Formula  Space group  Method  Mean distance from Zn to its 5 nearest neighbours [Å]  Mean distance from Cd to its 5 nearest neighbours [Å]
Ba2Zn3CdO6  C2  r2SCAN meta-GGA  2.096  2.231